tetragonal Li₆S₂Se in I4/mmm, no. 139, (001) in-plane biaxial strain of -0.75% by DFT-HSE06 -> calculated smallest direct gap 4.403 eV